Computed values

- Zr2AgAl2 in P4/mbm, #127: DFT-PBEsol elastic modulus C33 171.6 GPa, elastic modulus C44 104.6 GPa, Poisson's ratio (Hill) 0.237, polycrystalline longitudinal sound velocity 5.897 km/s, polycrystalline transverse sound velocity 3.462 km/s, θD from the mean sound velocity 430.6 K